{"formula": "ZrPdNiSn", "sg": "F4̄3m", "xc": "hybrid DFT (HSE06)", "bulk modulus [GPa]": 158}
{"formula": "Ag2PbSiS2Se2", "sg": "Fmm2", "xc": "DFT-PBEsol", "bulk modulus [GPa]": 50}
{"formula": "Na₂Mg₂PAs", "sg": "P4mm", "xc": "DFT-PBEsol", "bulk modulus [GPa]": 37}
{"formula": "SrMg₂AsP", "sg": "P3m1", "case": "1:1 superlattice", "xc": "SOGGA", "bulk modulus [GPa]": 55}
{"formula": "PbSi₇C₈", "sg": "F4̄3m", "xc": "GFN1-xTB (tight binding)", "bulk modulus [GPa]": 192}
{"formula": "BaFe₂P₂", "sg": "I4/mmm", "xc": "PET-OMAD-S (machine-learned potential)", "bulk modulus [GPa]": 78}
{"formula": "Rb₂AcLaSe₄", "sg": "P2/m", "xc": "SevenNet-l3i5 (machine-learned potential)", "bulk modulus [GPa]": 28}
{"formula": "TiSi₂C₃", "sg": "P3m1", "xc": "DFT (r2SCAN)", "bulk modulus [GPa]": 202}
{"formula": "AgHg₂GaSeS₃", "sg": "Cm", "xc": "DFT-PBEsol", "bulk modulus [GPa]": 62}
{"formula": "YAgSSe", "sg": "Cmm2", "xc": "DFT-PBEsol", "bulk modulus [GPa]": 64}
{"formula": "IrPtSn₄", "sg": "P4/mmm", "xc": "PET-OMat-S (machine-learned potential)", "bulk modulus [GPa]": 95}
{"formula": "MgZnIn₄O₈", "sg": "F4̄3m", "xc": "PET-OMAD-S (machine-learned potential)", "bulk modulus [GPa]": 140}
{"formula": "Zr₂MnFeRu₄", "sg": "I4/mmm", "xc": "PET-OMat-S (machine-learned potential)", "bulk modulus [GPa]": 192}
{"formula": "LaScCN₂O₂", "sg": "P3m1", "xc": "DFT-PBEsol", "bulk modulus [GPa]": 119}
{"formula": "CrW₂Ni₉", "sg": "P3̄m1", "xc": "DFT-PBEsol", "bulk modulus [GPa]": 244}
{"formula": "BaPt₃Ga₂", "sg": "P6/mmm", "xc": "DFT-PBEsol", "bulk modulus [GPa]": 136}
{"formula": "CaBi2S4", "sg": "R-3m", "xc": "rev-vdW-DF2", "bulk modulus [GPa]": 37}
{"formula": "PtPbPO₆", "sg": "P312", "xc": "DFT-PBEsol", "bulk modulus [GPa]": 84}
{"formula": "BaCuSbSe3", "sg": "P21/m", "xc": "PET-MAD-S 1.6 (machine-learned potential)", "bulk modulus [GPa]": 38}
{"formula": "RbMgCuSe2", "sg": "Cmme", "xc": "MACE-MPA-0 (machine-learned potential)", "bulk modulus [GPa]": 17}
{"formula": "Zr₄CN₃", "sg": "Amm2", "xc": "SevenNet-l3i5 (machine-learned potential)", "bulk modulus [GPa]": 237}
{"formula": "MgTaIr₂", "sg": "P4/mmm", "xc": "SevenNet-l3i5 (machine-learned potential)", "bulk modulus [GPa]": 157}
{"formula": "CsNa₂LaCl₆", "sg": "R3", "xc": "DFT-PBEsol", "bulk modulus [GPa]": 15}
{"formula": "ZnCdGa₄O₈", "sg": "F4̄3m", "xc": "PET-OMat-S (machine-learned potential)", "bulk modulus [GPa]": 157}